Simulation summary

Compound, Space group, Case, Method, Largest displacement of a host atom [Å]
Zr3HfO8, Amm2, "neutral O vacancy (site 3 of 6), 24-atom cell", PBEsol, 0.083